First-principles data

Crystal, Space group, Case, Functional, Remark, Result
MnRhCoGe, F-43m, "+2% uniaxial strain along [111], other dimensions held", HSE, -, average DOS within approximately ±0.2 eV of the Fermi level 0.262 states/eV per atom; spin polarisation of the electronic states near the Fermi level 36.42 %; max. atomic spin moment ms 3.892 Bohr magnetons
tetragonal YAu4Cu2, #139, -, PET-OMAD-S (machine-learned potential), without LO-TO splitting, highest optical phonon frequency at Γ 187 cm-1
rhombohedral TiSn3S7Se, #160, -, HSE, doubtful, hole eff. mass (directional harmonic avg.) 0.910 m_0
tetragonal Ca3GeSe4, #123, -, GGA-PBEsol, without LO-TO splitting, highest optical phonon frequency at Γ 212 cm-1